Calculated properties

We ran HSE06 on monoclinic AgSn3Te4 (P2/c) and found that its calculated bandgap energy is 0.00 eV.
When triclinic YWN2 (P-1) is calculated with r²SCANh, the calculated bandgap energy is 0.48 eV.
When monoclinic Cu2ZnSiSeS3 (Pc) is calculated with HSE06, the calculated bandgap energy is 2.74 eV.
We ran r²SCAN on Sr4Sn4O11 (P1) and found that its calculated bandgap energy is 1.51 eV.
We ran evGW0 on monoclinic Na2CN2 (C2/m) and found that its calculated bandgap energy is 6.55 eV.
When orthorhombic OF2 (Aea2) is calculated with r²SCAN+rVV10, the calculated bandgap energy is 3.45 eV.
When Co9Ge4B2 (I-42m) is calculated with r²SCAN, the calculated bandgap energy is 0.00 eV.
When orthorhombic Bi3RuO7 (C2221) is calculated with HSE06, the calculated bandgap energy is 1.00 eV.
We ran HSE06 on trigonal WMo2O8 (P-3m1) and found that its calculated bandgap energy is 0.00 eV.
We ran r²SCAN on CaAl2Si2-type BaMg2As2 (P-3m1) and found that its calculated bandgap energy is 1.39 eV.
When monoclinic CuZn(OH)3Cl (P21/m) is calculated with r²SCAN+U+rVV10, the calculated bandgap energy is 2.33 eV.
We ran G0W0 with spin-orbit coupling on monoclinic Mg2Te3O8 (C2/c) and found that its calculated bandgap energy is 5.59 eV.